Computed values

Task: estimate the MACE-MPA-0 (machine-learned potential) result for a (100)-oriented surface of FeSi2Ti2 (No. 127) (6.0 Å thick layer).
Answer: specific surface energy 2.44 J/m^2